DFT results

crystal; symmetry; functional; remark; result
interface of In₀.₁₈₇₅Ga₀.₈₁₂₅As₀.₆₂₅Sb₀.₃₇₅ with Al₀.₅Ga₀.₅As₀.₄₃₇₅Sb₀.₅₆₂₅ (substrate: InP(001)); -; HSE06 + spin-orbit coupling; -; "conduction band lineup (Al₀.₅Ga₀.₅As₀.₄₃₇₅Sb₀.₅₆₂₅ measured from In₀.₁₈₇₅Ga₀.₈₁₂₅As₀.₆₂₅Sb₀.₃₇₅) 0.707 eV; valence band lineup (In₀.₁₈₇₅Ga₀.₈₁₂₅As₀.₆₂₅Sb₀.₃₇₅ measured from Al₀.₅Ga₀.₅As₀.₄₃₇₅Sb₀.₅₆₂₅) 0.129 eV; calculated energy gap of In₀.₁₈₇₅Ga₀.₈₁₂₅As₀.₆₂₅Sb₀.₃₇₅ 0.552 eV; calculated energy gap of Al₀.₅Ga₀.₅As₀.₄₃₇₅Sb₀.₅₆₂₅ 1.39 eV"
SrIn₂P₂(101̄0)/AlAs(110) heterojunction; -; r²SCAN+rVV10 with HSE06 band edges; -; "valence band lineup (SrIn₂P₂ measured from AlAs) 1.89 eV; conduction band lineup (SrIn₂P₂ measured from AlAs) 0.914 eV"
Ti₂Se(100) on a BeS(110) substrate; -; r²SCAN+rVV10; this method failed a lab check: work of separation; work of separation 1.66 J/m²
P-6m2 MoP(0001) on R3m GeTe(11-20); -; r²SCAN+rVV10; -; "minimum interfacial distance 2.48 Å; interfacial dipole energy -0.0101 eV"
cubic CuI(100)/AuBr(001) heterojunction; -; r²SCAN+rVV10 with HSE06 band edges; -; "valence band lineup (CuI measured from AuBr) 1.28 eV; conduction band lineup (CuI measured from AuBr) 1.33 eV"
Be₂OsNi₂Tm; Cmmm, #65; DFT-LDA; -; bulk modulus 184 GPa
Sb₂TeSe₂(0001) on a ZnTe(110) substrate; -; r²SCAN+rVV10; -; "work of separation 0.195 J/m²; minimum interfacial distance 3.66 Å"
Fm-3m CaO(100) on Fm-3m HoN(100); -; r²SCAN+rVV10; -; "work of separation 2.27 J/m²; minimum interfacial distance 2.39 Å; interfacial dipole energy -1.34 eV"
AlF₃(011̄2) on a BaSnF₆(011̄2) substrate, coincidence cell 2; -; r²SCAN+rVV10; -; "work of separation 1.12 J/m²; minimum interfacial distance 1.73 Å; interfacial dipole energy 2.51 eV"
Pt(111) on a Hf₃AlN(001) substrate; -; r²SCAN+rVV10; -; "work of separation 5.41 J/m²; minimum interfacial distance 2.38 Å; V_CPD 1.77 eV"
Mn2Fe3Si; P63/mmc; r2SCAN meta-GGA; -; ΔHf -0.12 eV/atom
interface of InGaAs (In fraction 0.9375) with AlAsSb (Sb fraction 0.625) (substrate: AlAs₀.₃₇₅Sb₀.₆₂₅(001)); -; HSE06 + spin-orbit coupling; -; "conduction band lineup (AlAs₀.₃₇₅Sb₀.₆₂₅ measured from In₀.₉₃₇₅Ga₀.₀₆₂₅As) 1.14 eV; valence band lineup (In₀.₉₃₇₅Ga₀.₀₆₂₅As measured from AlAs₀.₃₇₅Sb₀.₆₂₅) 0.0136 eV; calculated energy gap of In₀.₉₃₇₅Ga₀.₀₆₂₅As 0.334 eV; calculated energy gap of AlAs₀.₃₇₅Sb₀.₆₂₅ 1.49 eV"